DFT results

formula & space group & system & functional & remark & result \\
\hline
Co5CuGa4 intermetallic & P4/mmm & (110) surface, 8.0 Å film & r²SCAN & - & density of electronic states g(E) within roughly 0.2 eV on either side of the Fermi level 0.501 states/eV per atom; electron spin polarization in an energy window around EF -21.61 %; highest spin moment of any atom 1.849 Bohr magnetons \\
Pd2Au2Bi intermetallic & P4/mbm & (100) surface, 3.6 Å film & r2SCAN+SOC & doubtful & density of electronic states g(E) within roughly 0.2 eV on either side of the Fermi level 0.401 states/eV per atom \\
NiCu2 intermetallic & P-3m1 & - & r²SCAN & - & density of electronic states g(E) within roughly 0.2 eV on either side of the Fermi level 0.566 states/eV per atom; Fermi velocity averaged over the Fermi surface 5.005 10⁵ m/s \\
LaSc2Ga4 intermetallic & Immm & - & SG4 & - & density of electronic states g(E) within roughly 0.2 eV on either side of the Fermi level 0.640 states/eV per atom \\
Ca5Pt2 & C2/c & (001) surface, 7.5 Å film & r²SCAN & - & density of electronic states g(E) within roughly 0.2 eV on either side of the Fermi level 0.507 states/eV per atom \\
Ti2MoAu & Fm-3m & (110) surface, 4.5 Å film & HSE06 & - & density of electronic states g(E) within roughly 0.2 eV on either side of the Fermi level 0.769 states/eV per atom \\
ScFeC2 & P4/nmm & (100) surface, 8.3 Å film & r2SCAN+rVV10 & - & density of electronic states g(E) within roughly 0.2 eV on either side of the Fermi level 0.281 states/eV per atom; electron spin polarization in an energy window around EF 24.88 %; highest spin moment of any atom 2.849 Bohr magnetons \\
ZrPd2Si2 & Cmc21 & - & r2SCAN+D3(BJ)-ATM+SOC & - & density of electronic states g(E) within roughly 0.2 eV on either side of the Fermi level 0.368 states/eV per atom \\
BaRh2In5 intermetallic & Immm & (010) surface, 15.6 Å film & HSE06 & - & density of electronic states g(E) within roughly 0.2 eV on either side of the Fermi level 0.434 states/eV per atom \\
scandium manganese germanide (Sc2Mn3Ge) & P63/mmc & (10-10) surface, 12.7 Å film & HSE06 & - & density of electronic states g(E) within roughly 0.2 eV on either side of the Fermi level 0.356 states/eV per atom; electron spin polarization in an energy window around EF -32.04 %; highest spin moment of any atom 4.151 Bohr magnetons \\
kotulskite (palladium monotelluride) & P63/mmc & - & r2SCAN+rVV10 & - & density of electronic states g(E) within roughly 0.2 eV on either side of the Fermi level 0.473 states/eV per atom; Fermi velocity averaged over the Fermi surface 5.960 10⁵ m/s \\
RuB2 & Pmmn & (100) surface, 10.0 Å film & GAM & - & density of electronic states g(E) within roughly 0.2 eV on either side of the Fermi level 0.281 states/eV per atom \\
iron aluminum silicide (Fe5AlSi4) & P4/mmm & (110) surface, 7.8 Å film & PBEsol & - & density of electronic states g(E) within roughly 0.2 eV on either side of the Fermi level 0.958 states/eV per atom \\
FrAgF5 & C2/m & - & HISS & - & density of electronic states g(E) within roughly 0.2 eV on either side of the Fermi level 0.059 states/eV per atom \\
titanium palladium nitride (Ti2PdN) & P63/mmc & - & SG4 & - & density of electronic states g(E) within roughly 0.2 eV on either side of the Fermi level 0.805 states/eV per atom \\
BaPdAg2Ga4 intermetallic & R-3m & - & LDA & - & density of electronic states g(E) within roughly 0.2 eV on either side of the Fermi level 0.428 states/eV per atom \\